Within r²SCAN+rVV10 with HSE06 band edges, an Ia-3 Dy<sub>2</sub>O<sub>3</sub>(110)/P6<sub>3</sub>/mmc InSe(0001) heterostructure (remark: 4f levels left out) is found to have a valence offset (film less substrate) of -0.516 eV and a conduction offset (film less substrate) of 3.85 eV.

Within r²SCAN+rVV10 with HSE06 band edges, a Fm-3m CaF<sub>2</sub>(111)/Fd-3m Si(111) heterostructure, coincidence cell 3 is found to have a valence offset (film less substrate) of -5.86 eV and a conduction offset (film less substrate) of 2.52 eV. Experiment gives the interface of Si with CaF2 a conduction band offset of 2.3 eV (CaF2's edge is the higher, film, (111) face, XPS).

a-SiO<sub>2</sub>/a-HfO<sub>2</sub> (oxide layer: 50% Al + 50% Ga) was studied in r²SCAN (remark: a learned potential made the glass), where its threshold shift equals 0.173 V, its added thickness equals 2.04 Å and its energy per cation from its crystalline oxide equals 0.372 eV.

Within r²SCAN+rVV10 with HSE06 band edges, a R-3m CdCl<sub>2</sub>(0001)/R-3c NaNO<sub>3</sub>(0001) heterostructure is found to have a valence offset (film less substrate) of -0.789 eV and a conduction offset (film less substrate) of -1.06 eV.

Fm-3m TiN(100) grown on Fd-3m LaMg<sub>2</sub>(110) was studied in r²SCAN+rVV10, where its work of separation equals 1.57 J/m², its shortest distance across equals 2.06 Å and its contact potential equals -0.809 eV.

P4<sub>2</sub>/nmc ZrO<sub>2</sub>(001) grown on C2/c SrSiO<sub>3</sub>(100), coincidence cell 2 was studied in r²SCAN+rVV10, where its work of separation equals 0.981 J/m², its shortest distance across equals 2.17 Å and its interface dipole equals 2.65 eV.

Pm-3n V<sub>3</sub>Sn(111) grown on F-43m BeS(111)A, coincidence cell 4 was studied in r²SCAN+rVV10, where its shortest distance across equals 2.24 Å and its interface dipole equals -1.21 eV.

Within r²SCAN+rVV10 with HSE06 band edges, F-43m AlSb(111)A contacted by P6<sub>3</sub>/mmc Pt<sub>2</sub>B(0001), coincidence cell 2 (remark: this method failed a lab check: a barrier's change between two metals on one substrate) is found to have an electron barrier of 0.714 eV and a hole barrier of 0.840 eV.

Within r²SCAN+rVV10, P4<sub>2</sub>/mnm IrO<sub>2</sub>(100) grown on P2/c MgWO<sub>4</sub>(010) (remark: this method failed a lab check: work of separation) is found to have a work of separation of 0.967 J/m².

Pb(111)/ML BiOCl was studied in r²SCAN+rVV10 with HSE06 band edges (remark: this method failed a lab check: a barrier's change between two contacts, against spectra), where its hole barrier equals 3.86 eV.

Within r²SCAN+rVV10, I4<sub>1</sub>md TaAs(001) grown on Pbca ZnAs(100) is found to have a shortest distance across of 2.52 Å and an interface dipole of -0.544 eV.

WSSe on ZrSe2 was studied in HSE06 with r²SCAN's spin-orbit shift, where its calculated lower sheet's gap equals 1.08 eV and its calculated upper sheet's gap equals 1.90 eV.

an Ir/Si(111) Schottky contact was studied in r²SCAN, where its interface energy equals -2.45 J/m².

Within r²SCAN+rVV10 with HSE06 band edges, the ZrSe<sub>2</sub>/WS<sub>2</sub> vdW heterojunction (remark: this method failed a lab check: barrier for holes) is found to have a hole barrier from the lower sheet into the upper of 0.117 eV.

Within r²SCAN+rVV10, a stack of two MnPSe<sub>3</sub> monolayers is found to have a normal stiffness of 45.2 GPa/nm, a shear stiffness of 14.0 GPa/nm and a gap between the layers' outermost nuclei of 3.31 Å.

P6<sub>3</sub>/mmc BN(0001) contacted by P6<sub>3</sub>/mmc Ti(10-10), coincidence cell 2 was studied in r²SCAN+rVV10 with HSE06 band edges (remark: this method failed a lab check: a barrier's change between two metals on one substrate), where its electron barrier equals 1.98 eV and its hole barrier equals 3.54 eV.

Within DD-r²SCANH with spin-orbit coupling, Ge1 Mg2 O4 in Fd-3m is found to have an excess of the least direct gap over the band gap by DD-r2SCANH of 0.00 eV.

Within r²SCAN+rVV10 with HSE06 band edges, a Fm-3m SrCl<sub>2</sub>(111)/P4<sub>2</sub>/nmc HfO<sub>2</sub>(001) heterostructure is found to have a valence offset (film less substrate) of 0.590 eV and a conduction offset (film less substrate) of 0.933 eV.

a P4/nmm PrOI(001)/Pm-3m SrTiO<sub>3</sub>(100) heterostructure was studied in r²SCAN+rVV10 with HSE06 band edges (remark: 4f levels left out), where its valence offset (film less substrate) equals -0.189 eV and its conduction offset (film less substrate) equals 0.796 eV.

Within r²SCAN+rVV10, Pm-3m ScAl3(100) on P42/mnm ZnF2(100), fit 2 (remark: this method failed a lab check: work of separation) is found to have a work of separation of 1.77 J/m².

Fm-3m Au(100) grown on C2/c Y<sub>2</sub>SiO<sub>5</sub>(10-1) was studied in r²SCAN+rVV10, where its shortest distance across equals 2.28 Å and its interface dipole equals 0.263 eV.

Within r²SCAN, In2 Pt3 in P6<sub>3</sub>/mmc is found to have a formation energy of -0.58 eV/atom.

Within r²SCAN+rVV10, Cmcm ZrSi(010) grown on Pm-3m SrTiO<sub>3</sub>(100) (remark: this method failed a lab check: work of separation) is found to have a work of separation of 1.95 J/m².

Within r²SCAN+rVV10 with HSE06 band edges, Cmcm SrSn(001) on Fm-3m KCl(100) (remark: this method failed a lab check: a barrier's change between two metals on one substrate) is found to have an electron barrier of 1.63 eV and a hole barrier of 4.97 eV.